DFT results

Formula	Space group	Functional	Remark	Highest zone-center phonon [cm⁻¹]
Nb5CN4	P-6m2	MACE-MPA-0 (machine-learned potential)	without LO-TO splitting	548